Computed values

At the r2SCAN+U level, triplite-type Co2(PO4)F (C2/c) shows a C11 of 198 GPa, a C12 of 96.0 GPa, a C13 of 105 GPa, a C22 of 204 GPa, a C23 of 86.0 GPa and a C33 of 216 GPa. At the r²SCAN level, Ga2 Sn3 Sr2 (C2/m) shows a V/N of 27 Å³ per atom. At the r²SCAN level, Mg5 Sb1 (Cmmm) shows a density of states at the Fermi energy including spin-orbit interaction of 0.38 per eV per atom. According to r²SCAN, Au3 Mg1 (I4/mmm) has an unscreened plasma energy of the conduction electrons of 6.83 eV, a smallest eigenvalue of the unscreened plasma frequency tensor of 5.66 eV, a −ε_1/ε_2 at 633 nm of 1.7, a fraction of incident sunlight absorbed by an opaque specimen of 22 %, a daylight transmission at 10 nm thickness of 38 % and a hyperbolic bandwidth of 0.00 eV. According to r2SCAN + SOC, Ge6 Se8 Sn1 (R-3) has a magnitude of the valence-band spin splitting of 0.00 meV, a spin-splitting coefficient α_VB of 0.00 eV Å, a conduction band spin-splitting energy of 0.00 meV and a conduction band spin splitting parameter α_c of 0.00 eV Å. At the r²SCAN level, KH2PO3S (Cm) shows a V_zz at the K nucleus of 1.33 ×10²¹ V/m², an EFG asymmetry parameter η at the K site of 0.64, an abs(C_Q) for K of 1.94 MHz, a max. NQR freq. (K) of 1.03 MHz, a V_zz at the H nucleus of 2.21 ×10²¹ V/m² and an EFG asymmetry parameter η at the H site of 0.11. According to r2SCAN+rVV10, AgZnGaTe3 (Cm) has a C46 of -5.6 GPa. At the r²SCAN level, Cu1 S2 Se1 Tl1 Zr1 (Cmcm) shows an energy separation between the two highest valence bands of 0.33 eV. According to r²SCAN, Al2 Ni5 Sc1 (I4/mmm) has an E_f of -0.5 eV per atom. According to r²SCAN, Mg2 Rh2 Ru1 Sc5 (P4/mbm) has an abs(C_Q) for Ru of 101 MHz, a max. NQR freq. (Ru) of 30.4 MHz, a V_zz at the Rh nucleus of -1.31 ×10²¹ V/m² and an EFG asymmetry parameter η at the Rh site of 0.38. According to r2SCAN+rVV10, Br2 Ce1 O1 (P6_3/mmc) has a first-neighbor distance r(Ce–O) of 2.23 Å and a first-neighbor distance r(Ce–Br) of 3.06 Å. According to r²SCAN, Gd1 K4 Np3 O12 (Im-3m) has a first-neighbor distance r(Np–O) of 1.99 Å, a first-neighbor distance r(Gd–O) of 2.29 Å and a first-neighbor distance r(K–O) of 3.03 Å. According to r2SCAN+rVV10 shifted to the HSE06 gap, As2 Cd1 K2 Rb2 (R-3m) has a refractive index extrapolated to infinite wavelength of 2.32, an optical dielectric constant of 5.38, a refractive index at 589 nm of 2.89, a long-wavelength birefringence of 0.575, a birefringence value (Δn) at λ = 589 nm of 1.086 and an optical absorption edge at 1 μm⁻¹ (direct transitions only) of 1.91 eV. According to r2SCAN+rVV10, C14H12N2O (P-1) has an electron effective mass of 6.10 mₑ. At the r²SCAN level, SrPt6Ga12 (R-3m) shows a density of states at the Fermi energy including spin-orbit interaction of 0.17 per eV per atom. According to r²SCAN, Cm2ReO5 (I4/m) has a spacing between the uppermost valence band and the next one of like spin of 0.00 eV.